First-principles data

With GGA-PBEsol, we obtain for TiRuWN3 in P-6 a bulk modulus of 341 GPa.
With SevenNet-l3i5 (machine-learned potential), we obtain for Zr3Ir2PdAl3 in P-62m a bulk modulus of 154 GPa.
With r²SCAN, we obtain for ZnNiO2 in Pmmm a bulk modulus of 205 GPa.
Calculations on Mg2CdZnTe4 in I-42m with PET-OMAD-S+D3(BJ) (machine-learned potential) yield a bulk modulus of 43 GPa.
With r²SCAN, we obtain for La7GaO12 in P1 a bulk modulus of 103 GPa.
Calculations on Al2TaC3 in P-3m1 with r²SCAN yield a bulk modulus of 232 GPa.
With HSE06, we obtain for ScTiCu4In2 in P4/mmm a bulk modulus of 112 GPa.
With LDA, we obtain for InAlBAs3 in P3m1 a bulk modulus of 76 GPa.
Calculations on LaZrN2 in R-3m with MACE-MPA-0 (machine-learned potential) yield a bulk modulus of 186 GPa.
Calculations on Ti3Sb in Cmcm with GGA-PBEsol yield a bulk modulus of 131 GPa.
Calculations on In3AlSbPAs2 in Cm with PET-MAD-S 1.6 (machine-learned potential) yield a bulk modulus of 57 GPa.
Calculations on ScPtCuZn in F-43m with GGA-PBEsol yield a bulk modulus of 140 GPa.
With GGA-PBEsol, we obtain for rock-salt NaBr in Fm-3m a bulk modulus of 22 GPa. When it is measured, the bulk modulus is 20 GPa (298 K).
Calculations on HfSe2I2 in C2/m with PET-OMat-S+D3(BJ) (machine-learned potential) yield a bulk modulus of 20 GPa.
Calculations on ZrPt4Sn in F-43m with MACE-MPA-0 (machine-learned potential) yield a bulk modulus of 182 GPa.
Calculations on Ti3Cu2 in I4/mmm with EAM (force field) yield a bulk modulus of 107 GPa.
With GGA-PBEsol, we obtain for Sn8S3Se4Te in R3m a bulk modulus of 56 GPa.
Calculations on Gd2AsN in P4/mmm with GGA-PBEsol yield a bulk modulus of 100 GPa.
Calculations on hexagonal close-packed lead (C2/m starting geometry) with PET-OMAD-S (machine-learned potential) yield a bulk modulus of 40 GPa. Experiment gives Pb (P63/mmc) a bulk modulus of 46.63 GPa (hcp, high-pressure phase, extrapolated to zero pressure, diamond anvil XRD).
With GGA-PBEsol, we obtain for Cd2GeSe4 in I-42m a bulk modulus of 29 GPa.
With GGA-PBEsol, we obtain for InGa5BSb7 in R3m a bulk modulus of 53 GPa.
With GGA-PBEsol, we obtain for In2AlNSb2 in I-4m2 (remark: doubtful: the cell is unstable against strain in DFT) a bulk modulus of 60 GPa.
Calculations on Sn2GeSSe5 in P3m1 with rVV10 yield a bulk modulus of 36 GPa.
Calculations on Sc2ZrNbGe2 in P-4m2 with GGA-PBEsol yield a bulk modulus of 107 GPa.